We ran LDA on ScGaN2 in P4/mmm, #123 (remark: without LO-TO splitting) and found that its highest optical phonon frequency at Γ is 570 cm⁻¹.

We ran PBEsol on TiSiN2O in Cc, #9 ((010) in-plane biaxial strain of -1.2%) and found that its E(ε) − E(0) is 2.315 meV atom⁻¹ and its average in-plane stress (σ_xx + σ_yy)/2 (tensile > 0) is -1.876 GPa.

We ran PBE on Cu3Au-type PtCu3 and found that its average volume per atom is 12.9 Å³ per atom.

When Mg3Zn5O8 in Pm (+1% uniaxial strain along [001]) is calculated with PBEsol, the electron effective mass m* is 0.24 m₀.

When Ru2IrNiSi8 in R3m, #160 is calculated with SevenNet-l3i5 (machine-learned potential), the average volume per atom is 14.7 Å³ per atom.

When RePtS2Te2 in Imm2, #44 ((100) plane strained biaxially by +2%, remaining dimensions unchanged) is calculated with PBEsol, the D(E) averaged from about 0.4 eV below to about 0.4 eV above E_F is 0.477 states/eV per atom, the E(ε) − E(0) is 4.870 meV atom⁻¹ and the average in-plane stress (σ_xx + σ_yy)/2 (tensile > 0) is 1.668 GPa.

We ran r2SCAN on Mg10TlIn in C2, #5 ((001) in-plane biaxial strain of -2.4%) and found that its average volume per atom is 21.9 Å³ per atom.

We ran PBEsol on Al5As2Sb3 in I-4m2, #119 ((001) plane strained biaxially by +1.5%, remaining dimensions unchanged) and found that its wavenumber of the lowest-lying optical phonon at the Brillouin zone centre (negative if imaginary) is 54.29 cm⁻¹.

When BaSrZr2O6 in P4/mmm, #123 ((001) in-plane biaxial strain of -1.5%) is calculated with LDA, the electron effective mass m* is 0.46 m₀.

We ran PBE on MoSBr in F-43m and found that its a-axis lattice constant is 10.07 Å, its density is 5.410 g/cm³ and its average nearest-neighbour interatomic distance is 2.496 Å.

When PbSnSb2 in R3m, #160 is calculated with PBE+D3(BJ), the formation energy from the elements is 0.18 eV/atom.

We ran revTPSS on Ba3SnTi2O9 in Cmmm, #65 (remark: doubtful) and found that its hole effective mass m_h* harmonically averaged over directions is 1.209 m₀.